DFT results

We ran PBEsol on TaNb2N3 [P4/mmm] (remark: doubtful: the cell and its end members may not have kept one structure) and found that its ΔH_mix relative to NbN (Pm-3m) and TaN (Pm-3m) is -2.440 meV per atom.